When the reaction Al-O + NH3 → Al-NH2 + H-O of one molecule with one Al-O bond in glassy Al2SiO5 (at one 1.8 Å bond picked as typical, with the attacked Al bonded to 4 O, and the leaving O to 1 Si and 2 Al at angles of 92° and 138° to the bond, at the transition state) is calculated with r²SCAN+rVV10 (remark: a learned potential made the glass; other bonds change too), the distance from the attacked Al to the leaving O is 2.91 Å, the distance from the attacked Al to the molecule's N is 1.91 Å, the distance from the molecule's N to the transferred H is 1.53 Å and the distance from the leaving O to the transferred H is 1.00 Å.